Simulation summary

Q: What does DFT-r2SCAN give for a Re_In center in zinc-blende InP (ground-state configuration in each charge state)?
A: The isotropic principal value of the elastic dipole (positive if it expands the crystal) (charge +1, Fermi level at the valence band top) is -4.9 eV.

Q: What does DFT-r2SCAN give for a Ga atom (bonded to 4 O; 3.13 Å from the defect) at an O vacancy holding two H (charge 0; as two H on metals; the missing O was bonded to 2 Ga and 1 Zn; nearest metals Ga at 1.7 Å, Zn at 2.6 Å, Ga at 2.6 Å, Ga at 3.1 Å and Ga at 3.1 Å) in a-InGaZnO (In:Ga:Zn = 1:2:1) (remark: such values missed their lab check; a learned potential made the glass; includes a lasting rearrangement of the glass)?
A: The quadrupole coupling C_Q of ⁷¹Ga is 8.0 MHz and the field-gradient asymmetry η is 0.07.

Q: What does RPBE-D3(0) on r2SCAN+rVV10 geometries give for one NO molecule on free-standing nanoporous graphene (one C6 ring removed, 6 pore-edge C atoms replaced by N) (remark: r2SCAN+rVV10 missed its lab check on the few such cases measured; may not be converged)?
A: The adsorption energy (in its physisorption well, negative if bound) is -0.370 eV.

Task: estimate the rev-vdW-DF2//r2SCAN+rVV10 result for Hf(NMe2)4 adsorbed on Ge(111), with one H on each top Ge atom (not dissociated, surface concentration 0.80E14 cm-2) (remark: not checked against measurements).
Answer: adsorption energy (negative if bound) -0.53 eV

Q: What does LC-ωPBE-D3(BJ)/SMD//B3LYP-D4 with no outer waters give for the aqueous conversion of [Hf(C2O4)2(OH)(H2O)2]⁻ (pentagonal bipyramidal, singlet, ligand bound by 4 carboxyl O) to [Hf(C2O4)2(OH)(H2O)]⁻ (octahedral, singlet, ligand bound by 4 carboxyl O) (balanced by liquid water; ligand, in any protonation state: oxalate) (remark: not checked against measurements)?
A: The standard Gibbs energy change at 25 °C is 17.3 kJ/mol.

Q: What does PBEsol on HSE06+D3(BJ) geometries give for an O dangling bond (backed by three Hf) (charge -1; 2.0 Å into the amorphous HfO2 from the interface; nearest its centre are O at 0.0 Å, Hf at 2.2 Å and Hf at 2.2 Å) in a stack of amorphous HfO2 on monolayer MoS2 (remark: atoms' shifts narrowly missed their lab check; one small model of the interface)?
A: The initial-state O 1s binding-energy shift caused by the defect (one atom 0.0 Å from the defect's centre) is -1.52 eV, the initial-state Hf 4f binding-energy shift caused by the defect (mean over 2 atoms 2.2 Å from the defect's centre) is -0.24 eV, the initial-state Hf 4f binding-energy shift caused by the defect (one atom 2.3 Å from the defect's centre) is -0.18 eV, the initial-state O 1s binding-energy shift caused by the defect (one atom 2.6 Å from the defect's centre) is -0.14 eV, the initial-state O 1s binding-energy shift caused by the defect (one atom 2.8 Å from the defect's centre) is -0.21 eV and the initial-state O 1s binding-energy shift caused by the defect (one atom 2.9 Å from the defect's centre) is -0.27 eV.

Task: estimate the DFT-r2SCAN result for an O atom (bonded to 1 In, 1 Ga and 2 Zn; 3.21 Å from the defect) at an O vacancy (charge 0; the missing O was bonded to 2 Ga and 1 Zn; nearest metals Ga at 1.0 Å, Ga at 2.0 Å, Zn at 2.4 Å, Zn at 3.1 Å and Zn at 3.6 Å) in a-InGaZnO (In:Ga:Zn = 1:3:6) (remark: not checked against measurements; a learned potential made the glass; with the core hole its sign may differ).
Answer: initial-state O 1s binding-energy shift (relative to its element's mean in the defect-free film) -0.17 eV and initial-state O 1s binding-energy shift (relative to the same atom without the defect) -0.07 eV

Q: What does G0W0@ωB97X-D3(BJ)//ωB97X-D3(BJ) give for gaseous MoO2(OH) (name: hydroxodioxomolybdenum) (remark: not checked against measurements)?
A: The binding energy of occupied level 1 (counted from the highest, with levels of like energy grouped) is 9.3 eV, the binding energy of occupied level 2 (counted from the highest, with levels of like energy grouped) is 11.5 eV, the binding energy of occupied level 3 (counted from the highest, with levels of like energy grouped) is 12.2 eV, the binding energy of occupied level 4 (counted from the highest, with levels of like energy grouped) is 12.4 eV, the binding energy of occupied level 5 (counted from the highest, with levels of like energy grouped) is 13.0 eV and the binding energy of occupied level 6 (counted from the highest, with levels of like energy grouped) is 13.3 eV.

Task: estimate the DD-r2SCAN result for a Fe_Hf center in zircon-type HfSiO4 (total magnetic moment 5 μB for q = -1 and 4 μB for q = -2) (remark: such barriers missed their lab check, and real ones can be far lower).
Answer: classical capture barrier from the configuration-coordinate curves (electron capture at charge -1) 2.15 eV and Marcus capture barrier (electron capture at charge -1) 1.99 eV

Task: estimate the DD-PBE0 on HSE06 geometries result for a Pd_Si center in β-Si3N4 in P6_3/m (charge -1, spin 3/2, about Cs symmetry, nucleus: Pd with 4 N at 1.95 to 2.03 Å, part of the defect and with the most spin) (remark: transition-metal guests' couplings missed their lab check; the ground state is unsure; the orbital term is left out, and may be large).
Answer: axial ¹⁰⁵Pd hyperfine coupling b (A∥ = a + 2b) -6.47 MHz

Q: What does DFT-r2SCAN give for niobium volume diffusion in crystalline fcc iridium (remark: this method missed its lab check)?
A: The energy of the substitutional Nb above the most stable state of Nb there is 0.00 eV and the energy of the pair of substitutional Nb and a vacancy on Ir sites above the most stable state of Nb there is 1.54 eV.

Q: What does LAK on r2SCAN geometries give for a Ga atom (bonded to 4 O; 2.52 Å from the defect) at interstitial H (charge -1; as a hydroxyl; nearest metals Ga at 2.5 Å, In at 2.6 Å, Zn at 2.6 Å, Zn at 3.0 Å and In at 3.1 Å) in amorphous In-Ga-Zn oxide (In:Ga:Zn = 3:2:1) (remark: such values missed their lab check; a learned potential made the glass; it may ionize in a larger cell; metals trap two of the electrons, and in HSE06 such forms are almost never as stable as charge +1; includes a lasting rearrangement of the glass; the sign means little, as η is near 1)?
A: The quadrupole coupling C_Q of ⁷¹Ga is 26.9 MHz.